Computed values

Compound, Space group, Method, Remark, net magnetic moment μ [μ_B/atom]
Ba3LaLu2ScO9, I4mm, DFT (r2SCAN), -, 0.00
BaAl4GeTe8, C2, DFT (r2SCAN), -, 0.00
MgTe3, P21/m, HSEsol, -, 0.00
Be5SeS4, I-4m2, DFT (r2SCAN), -, 0.00
Li2BaGeSe4, I-42m, r2SCAN+rVV10, -, 0.00
RuNbN, P4/nmm, DFT (r2SCAN), the magnetic order is undecided, 0.02
Cu11Zn3GeS15, Cm, DFT (r2SCAN), -, 0.00
KNa8V3O3S9, Cc, DFT (PBEsol), -, 0.00
CsRbBi2, P21, DFT (r2SCAN), -, 0.00
LiNbO3, Pna21, DFT (r2SCAN), -, 0.00
cubic ZrN, -, DFT (PBEsol), -, 0.00
ScAs, P63/mmc, HSEsol, -, 0.00
MgMnV(BO3)2, Pnn2, DFT (r2SCAN), -, 0.18
Si(SeO3)2, P42/m, HSE06+D3, -, 0.00
Cs5OsTa4OF29, P1, r2SCAN+rVV10, -, 0.00
Cu3Ga, I4/mmm, DFT (PBEsol), -, 0.00